With r²SCAN+U, we obtain for Sr₂FeO₃Cl [No. 129] (at a temperature of 600 K) a median vg of heat-carrying phonons along the direction of lowest κ of 1.7 km s⁻¹ and a median relaxation time τ of the heat carriers in the most thermally resistive direction of 5.7 ps.
With r²SCAN+rVV10, we obtain for ScSiTe3 [P-31m] (at 300 K) a median velocity of phonons carrying heat along the best-conducting direction of 1.7 km s⁻¹ and a median τ of heat-carrying phonons along the κ_max direction of 28 ps.
With r²SCAN, we obtain for SmMnSbO [No. 129] (at a temperature of 600 K) a median velocity of phonons carrying heat along the best-conducting direction of 1.4 km s⁻¹ and a median τ of heat-carrying phonons along the κ_max direction of 4.5 ps.
With r²SCAN, we obtain for KCuO₂ [No. 63] (at a temperature of 300 K) a median vg of heat-carrying phonons along the direction of lowest κ of 1.4 km s⁻¹ and a median relaxation time τ of the heat carriers in the most thermally resistive direction of 11 ps.
Calculations on YZnAsO [No. 129] (at a temperature of 600 K) with r²SCAN yield a median vg of heat-carrying phonons along the direction of lowest κ of 2.5 km s⁻¹ and a median relaxation time τ of the heat carriers in the most thermally resistive direction of 14 ps.
Calculations on alpha-PrB₃O₆ (at a temperature of 300 K) with r²SCAN yield a median vg of heat-carrying phonons along the direction of lowest κ of 2.6 km s⁻¹ and a median relaxation time τ of the heat carriers in the most thermally resistive direction of 6.0 ps.
Calculations on rorisite (CaClF) [P4/nmm] (at 300 K) with r²SCAN yield a median vg of heat-carrying phonons along the direction of lowest κ of 1.7 km s⁻¹ and a median relaxation time τ of the heat carriers in the most thermally resistive direction of 2.2 ps.
Calculations on PtGeO₄ [No. 12] (at a temperature of 600 K) with r²SCAN+rVV10 yield a median vg of heat-carrying phonons along the direction of lowest κ of 1.3 km s⁻¹ and a median relaxation time τ of the heat carriers in the most thermally resistive direction of 28 ps.
Calculations on LaScSe₃ [No. 62] (at a temperature of 300 K) with r²SCAN+rVV10 yield a median vg of heat-carrying phonons along the direction of lowest κ of 1.8 km s⁻¹ and a median relaxation time τ of the heat carriers in the most thermally resistive direction of 6.0 ps.
With r²SCAN+rVV10, we obtain for RbAlSe₂ [No. 70] (at a temperature of 300 K) a median vg of heat-carrying phonons along the direction of lowest κ of 1.1 km s⁻¹ and a median relaxation time τ of the heat carriers in the most thermally resistive direction of 6.8 ps.
Calculations on AuTe₂S [No. 2] (at a temperature of 300 K) with r²SCAN+rVV10 yield a median vg of heat-carrying phonons along the direction of lowest κ of 0.62 km s⁻¹ and a median relaxation time τ of the heat carriers in the most thermally resistive direction of 9.1 ps.
Calculations on MnInHfS₃ [No. 63] (at a temperature of 300 K) with r²SCAN yield a median vg of heat-carrying phonons along the direction of lowest κ of 1.2 km s⁻¹ and a median relaxation time τ of the heat carriers in the most thermally resistive direction of 22 ps.
Calculations on Ba₂MgZrSe₅ [No. 36] (at a temperature of 300 K) with r²SCAN+rVV10 yield a median velocity of phonons carrying heat along the best-conducting direction of 1.3 km s⁻¹ and a median τ of heat-carrying phonons along the κ_max direction of 5.6 ps.
Calculations on InBr₃ [No. 12] (at a temperature of 600 K) with r²SCAN+rVV10 yield a median vg of heat-carrying phonons along the direction of lowest κ of 0.98 km s⁻¹ and a median relaxation time τ of the heat carriers in the most thermally resistive direction of 8.6 ps.
Calculations on NbS₃-I (at a temperature of 600 K) with r²SCAN+rVV10 yield a median velocity of phonons carrying heat along the best-conducting direction of 2.9 km s⁻¹ and a median τ of heat-carrying phonons along the κ_max direction of 7.9 ps.
Calculations on KBS2O8 [P4/ncc] (at 600 K) with r²SCAN yield a median vg of heat-carrying phonons along the direction of lowest κ of 1.8 km s⁻¹ and a median relaxation time τ of the heat carriers in the most thermally resistive direction of 2.5 ps.
With r²SCAN+rVV10, we obtain for MnP₂S₆ [No. 5] (at a temperature of 300 K) a median vg of heat-carrying phonons along the direction of lowest κ of 1.9 km s⁻¹ and a median relaxation time τ of the heat carriers in the most thermally resistive direction of 37 ps.
With r²SCAN, we obtain for AgRuTeO₆ [No. 163] (at a temperature of 600 K) a median velocity of phonons carrying heat along the best-conducting direction of 2.2 km s⁻¹ and a median τ of heat-carrying phonons along the κ_max direction of 4.1 ps.
With r²SCAN+rVV10, we obtain for Ba₂ZnBiP [No. 11] (at a temperature of 300 K) a median velocity of phonons carrying heat along the best-conducting direction of 1.2 km s⁻¹ and a median τ of heat-carrying phonons along the κ_max direction of 11 ps.
Calculations on BaB₂S₆ [No. 64] (at a temperature of 600 K) with r²SCAN yield a median vg of heat-carrying phonons along the direction of lowest κ of 1.5 km s⁻¹ and a median relaxation time τ of the heat carriers in the most thermally resistive direction of 10 ps.
Calculations on alpha-Cu₃V₂O₈ [No. 2] (at a temperature of 600 K) with r²SCAN yield a median velocity of phonons carrying heat along the best-conducting direction of 2.1 km s⁻¹ and a median τ of heat-carrying phonons along the κ_max direction of 1.4 ps.
With r²SCAN+U, we obtain for CuNiGaF₆ [No. 163] (at a temperature of 300 K) a median velocity of phonons carrying heat along the best-conducting direction of 1.7 km s⁻¹ and a median τ of heat-carrying phonons along the κ_max direction of 2.4 ps.
Calculations on BiScS₂ [No. 1] (at a temperature of 300 K) with r²SCAN+rVV10 yield a median vg of heat-carrying phonons along the direction of lowest κ of 1.5 km s⁻¹ and a median relaxation time τ of the heat carriers in the most thermally resistive direction of 3.8 ps.
Calculations on AlPSe [No. 12] (at a temperature of 600 K) with r²SCAN+rVV10 yield a median vg of heat-carrying phonons along the direction of lowest κ of 1.2 km s⁻¹ and a median relaxation time τ of the heat carriers in the most thermally resistive direction of 14 ps.